Calculated properties

When a freestanding (100)-oriented tetragonal ZrO2 (P42/nmc) thin film with a thickness of 8 cation layers (Miller indices refer to a 3.6 × 3.6 × 5.2 Å cell, 2×1 supercell, clean surfaces) is calculated with r2SCAN+rVV10 (remark: this method missed its lab check; the film left that phase as it relaxed, and what it became depends on the search), the interlayer relaxation between cation layers 1 and 2 relative to the bulk (numbered from the surface, averaged over both faces) is -35.0 %, the interlayer relaxation between cation layers 2 and 3 relative to the bulk (numbered from the surface, averaged over both faces) is 37.8 %, the interlayer relaxation between cation layers 3 and 4 relative to the bulk (numbered from the surface, averaged over both faces) is -26.0 % and the interlayer relaxation between cation layers 4 and 5 relative to the bulk (numbered from the surface, averaged over both faces) is 31.0 %.

We ran r2SCAN+rVV10 on a free-standing (100) film of 6 cation layers cut from polar orthorhombic (Pca21) HfO2 (polar axis c, with 1 × (O replaced by 2 Cl) on each face per 25 Å² cell) (remark: not checked against measurements) and found that its interlayer relaxation between cation layers 1 and 2 relative to the bulk (numbered from the surface, averaged over both faces) is -5.0 %, its interlayer relaxation between cation layers 2 and 3 relative to the bulk (numbered from the surface, averaged over both faces) is -0.7 % and its interlayer relaxation between cation layers 3 and 4 relative to the bulk (numbered from the surface, averaged over both faces) is -0.2 %.

We ran r2SCAN+rVV10 on an isolated slab with 8 metal-atom layers built from bulk P21/c Hf0.5Zr0.5O2 in the (100) orientation (Hf and Zr alternating from plane to plane, clean and uncapped) (remark: this method missed its lab check) and found that its interlayer relaxation between cation layers 1 and 2 relative to the bulk (numbered from the surface, averaged over both faces) is -2.1 %, its interlayer relaxation between cation layers 2 and 3 relative to the bulk (numbered from the surface, averaged over both faces) is 0.2 %, its interlayer relaxation between cation layers 3 and 4 relative to the bulk (numbered from the surface, averaged over both faces) is -0.1 % and its interlayer relaxation between cation layers 4 and 5 relative to the bulk (numbered from the surface, averaged over both faces) is 0.1 %.